Computed values

r2SCAN+rVV10//rev-vdW-DF2 gives the reaction NiCp(NO)(g) + 2 SiH4(g) → NiSi2(s) + CpH(g) + H2(g) + NH3(g) + H2O(g) (remark: this method missed its lab check, putting depositions too far uphill) an electronic reaction energy ΔE_r of -5.06 eV, a Gibbs free energy of reaction at 200 °C and 1 bar partial pressure of each gas of -5.22 eV, a Gibbs free energy of reaction at 300 °C and 1 bar partial pressure of each gas of -5.33 eV and a Gibbs free energy of reaction at 400 °C and 1 bar partial pressure of each gas of -5.45 eV.
r2SCAN+rVV10//rev-vdW-DF2 predicts that the reaction Ru(PhEt)(chd)(g) + 2 H2(g) → Ru(s) + C6H6(g) + 4 C2H4(g) (PhEt: ethylbenzene, chd: 1,3-cyclohexadiene) (remark: this method missed its lab check, putting depositions too far uphill) has an electronic reaction energy ΔE_r of 1.06 eV, a Gibbs free energy of reaction at 200 °C and 1 bar partial pressure of each gas of -0.84 eV, a Gibbs free energy of reaction at 300 °C and 1 bar partial pressure of each gas of -1.25 eV and a Gibbs free energy of reaction at 400 °C and 1 bar partial pressure of each gas of -1.65 eV.
optB88-vdW//rev-vdW-DF2 gives the reaction TiCl4(g) + 2 SiHCl3(g) + 4 H2(g) → TiSi2(s) + 10 HCl(g) (remark: this method missed its lab check, putting depositions too far uphill) an electronic reaction energy ΔE_r of 8.36 eV, a Gibbs free energy of reaction at 200 °C and 1 bar partial pressure of each gas of 6.35 eV, a Gibbs free energy of reaction at 300 °C and 1 bar partial pressure of each gas of 5.93 eV and a Gibbs free energy of reaction at 400 °C and 1 bar partial pressure of each gas of 5.52 eV.
r2SCAN+rVV10//rev-vdW-DF2 predicts that the reaction Mo(PhEt)2(g) + 32/3 O3(g) → Mo(s) + 16 CO2(g) + 10 H2(g) (PhEt: ethylbenzene) (remark: this method missed its lab check, putting depositions too far uphill) has an electronic reaction energy ΔE_r of -80.03 eV, a Gibbs free energy of reaction at 200 °C and 1 bar partial pressure of each gas of -90.07 eV, a Gibbs free energy of reaction at 300 °C and 1 bar partial pressure of each gas of -91.89 eV and a Gibbs free energy of reaction at 400 °C and 1 bar partial pressure of each gas of -93.72 eV.
optB88-vdW//rev-vdW-DF2 predicts that the reaction Al(CH3)3(g) + CoCl2(g) → CoAl(s) + 1/2 C2H6(g) + 2 CH3Cl(g) (remark: this method missed its lab check, putting depositions too far uphill) has an electronic reaction energy ΔE_r of -2.32 eV, a Gibbs free energy of reaction at 200 °C and 1 bar partial pressure of each gas of -1.98 eV, a Gibbs free energy of reaction at 300 °C and 1 bar partial pressure of each gas of -1.93 eV and a Gibbs free energy of reaction at 400 °C and 1 bar partial pressure of each gas of -1.87 eV.
rev-vdW-DF2 predicts that the reaction Ir(acac)3(g) + 5/8 chd(g) → Ir(s) + 9/8 C6H6(g) + 29/8 CH3CHO(g) + 19/8 CH2CO(g) (acac: acetylacetonate, chd: 1,3-cyclohexadiene) (remark: this method missed its lab check, putting depositions too far uphill) has an electronic reaction energy ΔE_r of 4.19 eV, a Gibbs free energy of reaction at 200 °C and 1 bar partial pressure of each gas of -1.01 eV, a Gibbs free energy of reaction at 300 °C and 1 bar partial pressure of each gas of -1.96 eV and a Gibbs free energy of reaction at 400 °C and 1 bar partial pressure of each gas of -2.91 eV.
r2SCAN+rVV10//rev-vdW-DF2 predicts that the reaction 4/3 IrAl(s) + IrCp(CO)2(g) → 2/3 Al2O3(s) + 7/3 Ir(s) + 23/4 C(s) + 5/4 CH4(g) (remark: this method missed its lab check, putting depositions too far uphill) has an electronic reaction energy ΔE_r of -8.50 eV, a Gibbs free energy of reaction at 200 °C and 1 bar partial pressure of each gas of -7.96 eV, a Gibbs free energy of reaction at 300 °C and 1 bar partial pressure of each gas of -7.85 eV and a Gibbs free energy of reaction at 400 °C and 1 bar partial pressure of each gas of -7.73 eV.
rev-vdW-DF2 predicts that the reaction 9 Cu(P(CH3)3)Cp(g) + 13 [Al(CH3)2Cl]2(g) → Cu9Al4(s) + 9 AlCp(g) + 13 Al(CH3)Cl2(g) + 9 P(CH3)3(g) + 39 CH3(g) (remark: this method missed its lab check, putting depositions too far uphill) has an electronic reaction energy ΔE_r of 89.47 eV, a Gibbs free energy of reaction at 200 °C and 1 bar partial pressure of each gas of 51.34 eV, a Gibbs free energy of reaction at 300 °C and 1 bar partial pressure of each gas of 44.46 eV and a Gibbs free energy of reaction at 400 °C and 1 bar partial pressure of each gas of 37.68 eV.
r2SCAN+rVV10//rev-vdW-DF2 predicts that the reaction Rh(MeCp)(chd)(g) + 1/4 CH3CH2OH(g) → Rh(s) + C6H6(g) + 1/4 CH2CO(g) + 3 C2H2(g) + 2 H2(g) (chd: 1,3-cyclohexadiene) (remark: this method missed its lab check, putting depositions too far uphill) has an electronic reaction energy ΔE_r of 7.93 eV, a Gibbs free energy of reaction at 200 °C and 1 bar partial pressure of each gas of 3.61 eV, a Gibbs free energy of reaction at 300 °C and 1 bar partial pressure of each gas of 2.85 eV and a Gibbs free energy of reaction at 400 °C and 1 bar partial pressure of each gas of 2.10 eV.
rev-vdW-DF2 gives the reaction Pt(MeCp)(CH3)3(g) + 2 SiH3Cl(g) → PtSi(s) + cyclo[C(CH2)CHCHCHCH](g) + SiCl2(g) + 3/2 C2H4(g) + 5 H2(g) (remark: this method missed its lab check, putting depositions too far uphill) an electronic reaction energy ΔE_r of 1.40 eV, a Gibbs free energy of reaction at 200 °C and 1 bar partial pressure of each gas of -2.46 eV, a Gibbs free energy of reaction at 300 °C and 1 bar partial pressure of each gas of -3.13 eV and a Gibbs free energy of reaction at 400 °C and 1 bar partial pressure of each gas of -3.81 eV.
optB88-vdW//rev-vdW-DF2 gives the reaction [RhCl(CO)2]2(g) → 2 Rh(s) + 2 C(s) + 2 CO2(g) + Cl2(g) (remark: this method missed its lab check, putting depositions too far uphill) an electronic reaction energy ΔE_r of 0.07 eV, a Gibbs free energy of reaction at 200 °C and 1 bar partial pressure of each gas of -0.81 eV, a Gibbs free energy of reaction at 300 °C and 1 bar partial pressure of each gas of -0.98 eV and a Gibbs free energy of reaction at 400 °C and 1 bar partial pressure of each gas of -1.15 eV.
optB88-vdW//rev-vdW-DF2 predicts that W(C6H6)2(g) + 2 SiH4(g) → WSi2(s) + 2 C6H6(g) + 4 H2(g) (remark: this method missed its lab check, putting depositions too far uphill) has an electronic reaction energy ΔE_r of -3.56 eV, a Gibbs free energy of reaction at 200 °C and 1 bar partial pressure of each gas of -5.30 eV, a Gibbs free energy of reaction at 300 °C and 1 bar partial pressure of each gas of -5.64 eV and a Gibbs free energy of reaction at 400 °C and 1 bar partial pressure of each gas of -5.99 eV.